[r2SCAN meta-GGA] a-Al2O3/Ru3Zn interface (remark: a learned potential made the glass): work function of the separated electrode = 4.305 eV, work per unit area to separate the interface without relaxation = 1.251 J/m²
[r²SCAN with HSE06 band edges] a-ZrO2/crystalline MoTaC2 interface, with 7 O/nm² at the interface (remark: a learned potential made the glass; doubtful): p-type Schottky barrier height = 3.742 eV
[r²SCAN+rVV10 with HSE06 band edges] I4/mcm TlInSe2(100) covered by Pm-3m CoGa(111) (remark: this method failed a lab check: a barrier's change between two metals on one substrate): p-type Schottky barrier height = 0.62 eV
[r²SCAN+rVV10] Cu3Au(111) on ZnF2(110) (rutile structure) (remark: this method failed a lab check: a work of adhesion's change between two substrates): W_sep = 0.67 J/m², work of adhesion (limited to the metal's work of cohesion) = 0.67 J/m², Young's contact angle = 126 °
[r²SCAN+rVV10] W(110) on tugarinovite-structured WO2(100): W_sep = 2.89 J/m², work of adhesion (limited to the metal's work of cohesion) = 2.89 J/m², Young's contact angle = 105 °, interfacial spacing d = 1.81 Å
[r²SCAN+rVV10] Au(001) on MnP-structured PtSi(111): W_sep = 2.33 J/m², work of adhesion (limited to the metal's work of cohesion) = 2.33 J/m², Young's contact angle = 48 °, interfacial spacing d = 1.80 Å
[r²SCAN+rVV10 with HSE06 band edges] Pnma Sr2Ge(001) on Fddd RuAl2(101): valence band offset of the film with respect to the substrate = -0.71 eV, conduction band offset of the film with respect to the substrate = -0.52 eV
[r2SCAN meta-GGA] substitutional S on the C site at the Mo(110)/4H-SiC(0001) interface, at a coverage of 1.22 × 10¹⁴ atoms cm⁻² (remark: a lone dopant may differ; an idealized interface; this method failed its lab check on Si and Ge): energy difference between the impurity substituting for C in the 4H-SiC bulk region and the impurity at the main interface site (bulk minus interface) = 3.93 eV, layer-resolved impurity site energy, carbon site, atomic layer 6 of SiC (4H polytype), vs. main interface site = 2.98 eV, relative energy of the dopant substituting for C in the fourth 4H-SiC atomic layer, referenced to the main interface site = 1.86 eV, substitutional impurity energy on the C site in the second atomic layer of 4H-SiC, relative to the main interface site = 0.00 eV
[r²SCAN+rVV10] Fd-3m Ca2Ta2O7(110)/Pnma GeSe(001) interface: W_sep = 0.72 J/m², minimum distance across the interface d_min = 1.80 Å, interface dipole = -0.31 eV
[r²SCAN with hybrid band edges] a-Ti0.7Mg0.3O1.7 gate dielectric on 4H-SiC (remark: a learned potential made the glass): valence band offset (barrier for holes) = 2.064 eV
[r²SCAN+rVV10] In(101) on C(110) (diamond type): interfacial spacing d = 1.95 Å
[r²SCAN+rVV10] Cm ScAl3N4(010) [wurtzite (11-20)]/P-3m1 CaCd2As2(0001) interface: W_sep = 1.16 J/m², minimum distance across the interface d_min = 2.24 Å, interface dipole = -0.52 eV
[r²SCAN+rVV10] Ga(010) on zircon-structured HfSiO4(101) (remark: this method failed a lab check: a work of adhesion's change between two substrates): W_sep = 1.19 J/m², work of adhesion (limited to the metal's work of cohesion) = 1.19 J/m², Young's contact angle = 96 °
[HSE06 with spin–orbit coupling] In0.25Ga0.75As0.8125P0.1875/InGaP (In fraction 0.75) interface grown on GaAs(001): conduction band offset of the second layer with respect to the first layer = 0.078 eV, valence band offset of the first layer with respect to the second layer = 0.371 eV, computed band gap of the first layer = 1.166 eV, computed band gap of the second layer = 1.615 eV
[r2SCAN meta-GGA] Ti on ZnS(110): specific interfacial energy = -1.39 J/m²
[r²SCAN+rVV10] Ir(001) on wolframite-structured ZnWO4(010) (remark: this method failed a lab check: a work of adhesion's change between two substrates): W_sep = 1.12 J/m², work of adhesion (limited to the metal's work of cohesion) = 1.12 J/m², Young's contact angle = 133 °
[a dielectric-dependent hybrid with spin–orbit coupling] PbSnO3/BiScO3 on BiScO3(001) (remark: this method failed a lab check: barrier for electrons): conduction band offset of the second layer with respect to the first layer = 0.616 eV
[r2SCAN meta-GGA] Si(110) covered by WSi2, with N segregated at the interface: specific interfacial energy = 1.19 J/m²
[r²SCAN+rVV10 with HSE06 band edges] Cmc2_1 HfGeTe4(010) covered by P6_3/mmc Ho(0001) (remark: this method failed a lab check: a barrier's change between two metals on one substrate; 4f levels left out): n-type Schottky barrier height = 0.19 eV, p-type Schottky barrier height = 0.47 eV
[HSE06 with spin–orbit coupling] AlAsSb (Sb fraction 0.375)/InP interface grown on InP(001): conduction band offset of the second layer with respect to the first layer = -0.530 eV, valence band offset of the first layer with respect to the second layer = 0.392 eV, computed band gap of the first layer = 1.523 eV, computed band gap of the second layer = 1.384 eV
[r²SCAN+rVV10] P2_13 CoSi(100)/P-4m2 InGaAs2(100) [zincblende (110)] interface (remark: this method failed a lab check: work of separation): W_sep = 1.44 J/m²
[r²SCAN+rVV10] Pm-3n V3Sb(110)/P2_1/c La2SiO5(100) interface: minimum distance across the interface d_min = 1.96 Å, interface dipole = 2.63 eV
[a dielectric-dependent hybrid with spin–orbit coupling] La0.5Y0.5ScO3/SrZr0.5Sn0.5O3 interface grown on SrZr0.5Sn0.5O3(001): valence band offset of the first layer with respect to the second layer = 0.738 eV, computed band gap of the first layer = 6.118 eV, computed band gap of the second layer = 6.703 eV
[r²SCAN+rVV10 with HSE06 band edges] Cmcm Ca3VN3(100) covered by Fm-3m Th(100) (remark: this method failed a lab check: a barrier's change between two metals on one substrate): n-type Schottky barrier height = 0.72 eV, p-type Schottky barrier height = 1.18 eV